Tl2Au2Se3S [Amm2], -1.2% uniaxial strain along [010] by HISS (remark: doubtful) -> calculated direct gap Eg,dir 1.521 eV
AlB3N4 [Cm], uniaxial [100] strain of +1.6%, laterally clamped by RS-DDH -> calculated direct gap Eg,dir 4.789 eV
rock-salt SrO [Fm-3m], [001]–[110] shear strain: +1.2% by GLLB-SC -> calculated direct gap Eg,dir 6.982 eV; vs experiment: unstrained SrO (NaCl type, Fm-3m): smallest direct gap = 5.79 eV (single crystal, 2 K, direct gap at X point)
delta-Sb2Te, +3% equibiaxial strain in (0001), other strain components zero by HISS+SOC (remark: doubtful) -> calculated direct gap Eg,dir 0.418 eV
RbKSeS [P3m1] by WC -> calculated direct gap Eg,dir 1.364 eV
ordered In0.6Ga0.4N [R3m] by r2SCAN+SOC -> calculated direct gap Eg,dir 0.276 eV
LiHfIrGe [F-43m] by DD-r2SCANH -> calculated direct gap Eg,dir 2.159 eV
PbSnSSe [R3m] by HSE03 -> calculated direct gap Eg,dir 0.336 eV